| compound | method | remark | formation energy (against H2O(g), CH4(g), HF(g) and H2(g)) [eV] |
|---|---|---|---|
| CFCO adsorbed on the Ru (0001) facet | r²SCAN+rVV10//rev-vdW-DF2 | the same calculation in rev-vdW-DF2 missed its lab check | 3.33 |